Computed values

crystal  case  theory  Hirshfeld charge on Hf [e]  q_Hirshfeld(NHCH3) [e]  lowest net charge (Hirshfeld) on an individual dimethylamide ligand [e]  highest Hirshfeld charge on an NMe2 ligand [e]
gaseous Hf(NHMe)(NMe2)3  name: tris(dimethylamido)(methylamido)hafnium  ωB97X-D3(BJ)  0.71  -0.19  -0.19  -0.16